Calculated properties

We ran SevenNet-0+D3(BJ) (machine-learned potential) on neutral V_Hg (site 3 of 3) in CdHg3Te7Zn3 (space group R3m, #160) (relative to the pure elements, supercell of 42 atoms) and found that its defect formation energy is 0.65 eV.